DFT results

With mTASK, we obtain for CuRh5Al9 (space group R3) (at 6 GPa) a calculated band gap of 0.00 eV.

Calculations on Ca₂Ta₂O₇ (space group C2/m, monoclinic) with SG4 yield a calculated band gap of 4.53 eV.

With PBEsol0, we obtain for RbLiGeF6 (space group P312) (+3% biaxial strain in the (11-20) plane) a calculated band gap of 9.25 eV.

Calculations on CrHgO₂ (space group R3̄m, rhombohedral) (↑↑ spin arrangement) with LDA (VWN) yield a calculated band gap of 0.00 eV.

With DD-PBE0, we obtain for Al₂TiO₅ (space group Pnnm, orthorhombic) a calculated band gap of 6.79 eV.

With HSE06, we obtain for RbKNaAs (space group P6₃mc, hexagonal) a calculated band gap of 0.66 eV.

Calculations on Ta₂Se₅ (space group Pmmn, orthorhombic) (-2% equibiaxial strain in (001)) with HSE06+D3 yield a calculated band gap of 1.25 eV.

With LDA, we obtain for Sc₅SiS₄ (space group I4/m, tetragonal) a calculated band gap of 0.00 eV.